First-principles data

We ran r2SCAN+rVV10 on Pm-3m ErMg(100) on Pnma NiSi(111), fit 4 and found that its ideal work of separation (W_sep) is 3.64 J m⁻², its shortest film–substrate distance is 2.45 Å and its contact potential difference Φ(ErMg) − Φ(NiSi) is -1.42 eV. When PtTl2 (I4/mcm) is calculated with r2SCAN, the net spin moment is 0.00 Bohr magnetons per atom. When the Al3Sc (111)/BeO (11−20) interface is calculated with r2SCAN+rVV10, the interface distance d_int is 2.36 Å. When Cu2O (110) with a SnF3 (100) overlayer, fit 3 is calculated with r2SCAN+rVV10 with HSE06 band edges, the ΔEv (SnF3 relative to Cu2O) is -2.25 eV and the ΔEc (SnF3 relative to Cu2O) is -0.229 eV. We ran r2SCAN+rVV10 on Sn (101) on PrB6 (111) and found that its ideal work of separation (W_sep) is 0.967 J m⁻², its shortest film–substrate distance is 2.42 Å and its contact potential difference Φ(Sn) − Φ(PrB6) is 0.0264 eV. When a-SiO2 with a VZn overlayer is calculated with r2SCAN with HSE06 band edges (remark: a learned potential made the glass; doubtful), the Schottky barrier Φp is 5.30 eV. We ran HSE06 with spin–orbit coupling on the interface of SiGe (Ge content 6.25%) with SiGe (Ge content 31.25%) grown on Si(001) and found that its ΔEc (Si0.6875Ge0.3125 relative to Si0.9375Ge0.0625) is 0.0836 eV, its ΔEv (Si0.9375Ge0.0625 relative to Si0.6875Ge0.3125) is -0.261 eV, its calculated band gap Eg of Si0.9375Ge0.0625 is 1.07 eV and its calculated band gap Eg of Si0.6875Ge0.3125 is 0.896 eV. When Cu2CdSiTe4 (103) with a Rb2PtS2 (011) overlayer is calculated with r2SCAN+rVV10 with HSE06 band edges, the ΔEv (Rb2PtS2 relative to Cu2CdSiTe4) is 0.133 eV and the ΔEc (Rb2PtS2 relative to Cu2CdSiTe4) is 1.40 eV. We ran r2SCAN+rVV10 with HSE06 band edges on Fd-3m Lu2Ti2O7(110) on Pbam Pb3O4(100) and found that its ΔEv (Lu2Ti2O7 relative to Pb3O4) is -0.721 eV and its ΔEc (Lu2Ti2O7 relative to Pb3O4) is 1.81 eV. We ran r2SCAN+rVV10 with HSE06 band edges on Ca2Ta2O7 (110) with an AlP (110) overlayer and found that its ΔEv (AlP relative to Ca2Ta2O7) is 1.58 eV and its ΔEc (AlP relative to Ca2Ta2O7) is 0.136 eV. We ran r2SCAN+rVV10 on Pm-3n V3Ge(111) on I4/mmm Bi2O2Te(112) and found that its shortest film–substrate distance is 1.77 Å and its dipole potential step across the interface is 0.0651 eV. When LiOH (001) on SnO2 (100) is calculated with r2SCAN+rVV10, the ideal work of separation (W_sep) is 0.267 J m⁻², the shortest film–substrate distance is 1.93 Å and the dipole potential step across the interface is -0.912 eV. We ran r2SCAN+rVV10 with HSE06 band edges on Amm2 BaTiO3(100) on Fm-3m CaF2(111), fit 3 and found that its ΔEv (BaTiO3 relative to CaF2) is 2.74 eV and its ΔEc (BaTiO3 relative to CaF2) is -3.24 eV. We ran a dielectric-dependent hybrid with spin–orbit coupling on the interface of BaSnO3 with PbHfO3 grown on BaHf0.5Ti0.5O3(001) (remark: this method failed a lab check: barrier for electrons) and found that its ΔEc (PbHfO3 relative to BaSnO3) is 1.56 eV. When InTe (111) on AuZn (111) is calculated with r2SCAN+rVV10, the ideal work of separation (W_sep) is 1.48 J m⁻², the shortest film–substrate distance is 2.86 Å and the contact potential difference Φ(InTe) − Φ(AuZn) is -0.512 eV. We ran r2SCAN+rVV10 with HSE06 band edges on BP (110) with a RbGeI3 (110) overlayer and found that its ΔEv (RbGeI3 relative to BP) is 1.89 eV and its ΔEc (RbGeI3 relative to BP) is 0.302 eV.